Computed values

Compound	Space group	Case	Method	Remark	Substitution energy E_sub [eV]
Pt3Ag	#187	Mg on the Ag site, 1/9 substitution	PET-OMAD-S (machine-learned potential)	-	-1.73
SrLa2HfO6	R3	S substituting for O (next to 1 Hf, 2 La and 1 Sr), 1 in 18	r2SCAN meta-GGA	-	3.03
AgCu2O4	#15	Pt on the Cu site, 1/8 substitution	PET-OMAD-S (machine-learned potential)	-	0.04
RuSn2	#140	Pd on the Ru site, 1/8 substitution	r2SCAN meta-GGA	-	-0.89
CaZn2Ga3	P6/mmm	Au substituting for Zn, 1 in 12	r2SCAN+SOC	-	-0.69
TiPd2Zn	#139	vanadium on the Ti site, 1/8 substitution	r2SCAN meta-GGA	-	0.86
Zr3CuAl3Si2	#157	Pb on the Al site, 1/9 substitution	PET-OMat-S (machine-learned potential)	-	2.29
MoAlB4	#71	C on the B site, 1/16 substitution	r2SCAN meta-GGA	-	1.62
MgPd14Sb	#123	In on the Pd site (site 1 of 5), 1/28 substitution	vdW-DF-cx	doubtful: it includes the strain energy of another functional's geometry	-1.74
ordered AlP0.5Sb0.5	#122	Se on the Sb site, 1/10 substitution	r2SCAN meta-GGA	doubtful	-0.18
hexagonal zirconium monoxide	-	Ag on the Zr site (6-fold site), 1/18 substitution	r2SCAN+rVV10	-	5.03
ε-iron monosilicide	#198	Zn on the Si site, 1/16 substitution	DFT-LDA	doubtful: it includes the strain energy of another functional's geometry	2.81